DFT results

D03 AlCu3, manganese dopant on an aluminum site (Mn_Al), 1/8 substitution by PET-OMat-S (machine-learned potential) => substitution energy 1.17 eV
Zr2Ti2VC5 (space group R-3m), Si substituting for C (next to 3 Ti and 3 Zr), 1 in 20 by SOGGA => substitution energy 2.69 eV
CaIrO4 (space group P21/c), Pt substituting for Ir, 1 in 4 by DFT-r2SCAN => substitution energy 1.53 eV
orthorhombic yttrium tantalum oxide (Y3TaO7) (space group Cmcm), strontium dopant on an yttrium site (Sr_Y) (8-fold site), 1/12 substitution by r2SCAN+D3(BJ)-ATM (remark: doubtful: it includes the strain energy of another functional's geometry) => substitution energy 4.05 eV
hexagonal intermetallic Mg4IrPtSn2 (space group P-6m2), manganese dopant on an iridium site (Mn_Ir), 1/4 substitution by DFT-PBEsol (remark: doubtful) => substitution energy 2.34 eV
tetragonal cadmium tin zinc telluride (CdSnZn2Te4) (space group I-4), gallium dopant on a cadmium site (Ga_Cd), 1/4 substitution by DFT-r2SCAN (remark: doubtful) => substitution energy 1.04 eV
hexagonal CMoNNb (space group P-6m2), manganese dopant on a molybdenum site (Mn_Mo), 1/8 substitution by DFT-PBEsol => substitution energy 1.03 eV
rhombohedral platinum selenide (Pt3Se4) (space group R-3m), iodine dopant on a selenium site (I_Se) (site 2 of 2), 1/16 substitution by r2SCAN+rVV10 => substitution energy 0.26 eV
TiPdGe (space group P-62m), Cd substituting for Ge (next to 6 Pd and 3 Ti), 1 in 9 by MS2 (remark: doubtful: it includes the strain energy of another functional's geometry) => substitution energy 2.09 eV
tetragonal nickel indium carbide (Ni6In2C) (space group P4/mmm), chlorine dopant on a carbon site (Cl_C), 1/4 substitution by r2SCAN+rVV10 (remark: doubtful: it includes the strain energy of another functional's geometry) => substitution energy 1.41 eV
rhombohedral nickel carbide, sulfur dopant on a carbon site (S_C), 1/8 substitution by DFT (LDA) (remark: doubtful: it includes the strain energy of another functional's geometry) => substitution energy 0.00 eV
tetragonal intermetallic La3Al2 (space group P4/mbm), strontium dopant on a lanthanum site (Sr_La) (6-fold site), 1/18 substitution by r2SCAN+SOC (remark: doubtful: it includes the strain energy of another functional's geometry) => substitution energy 0.55 eV
tetragonal intermetallic Ti12NiAl3 (space group P4/mmm), cadmium dopant on an aluminum site (Cd_Al) (site 2 of 2), 1/6 substitution by DFT-r2SCAN => substitution energy 1.21 eV
monoclinic Al3Ga4N5P2 (space group Cm), mercury dopant on a gallium site (Hg_Ga) (site 3 of 4), 1/8 substitution by mBEEF (remark: doubtful: it includes the strain energy of another functional's geometry) => substitution energy 3.59 eV
orthorhombic ordered HgS0.25Se0.75 (space group Pmn21), chlorine dopant on a selenium site (Cl_Se) (site 1 of 2), 1/12 substitution by DFT-PBEsol => substitution energy -0.20 eV
cubic yttrium scandium oxide (Y2Sc6O) (space group Fm-3m), hafnium dopant on an yttrium site (Hf_Y), 1/8 substitution by MACE-MPA-0 (machine-learned potential) => substitution energy -0.07 eV